| compound | symmetry | system | method | result |
|---|---|---|---|---|
| SrMo15 | Cmmm | intermediate pair | rev-vdW-DF2 | density of states N(E) averaged over approximately E_F ± 0.4 eV 0.679 states/eV per atom |
| potassium indium tungstate | P-3m1 | neutral H interstitial defect, 36-atom supercell | HSE06 hybrid DFT | computed largest energy gap near the Fermi level 3.768 eV; computed electronic gap between occupied and empty levels 2.415 eV; total magnetic moment per cell 1 μ_B |